Computed values

qtz-C8H4F6N4Zn was studied in r²SCAN+rVV10, where its ⟨q_Bader⟩(Zn) equals 1.28 e, its ⟨q_Bader⟩(C) equals 0.96 e, its ⟨q_Bader⟩(N) equals -1.32 e, its ⟨q_Bader⟩(H) equals 0.09 e and its ⟨q_Bader⟩(F) equals -0.67 e. Within DFT-r2SCAN, Be2Co [Cmcm] is found to have an average imaginary part of the interband relative permittivity (800–2500 nm) of 26. TlOH [P21] was studied in DFT-HSE06, where its calculated energy gap equals 1.85 eV. Within r²SCAN+rVV10 shifted to the HSE06 gap, PdLa2Te3 [Pnma] is found to have a refractive index n (λ → ∞) of 3.57, an optical permittivity ε_opt of 12.8, an optical constant n at 589 nm of 4.10, a long-wavelength birefringence of 0.218, a 589 nm birefringence of 0.441 and a direct absorption onset at α = 1 μm⁻¹ of 0.93 eV.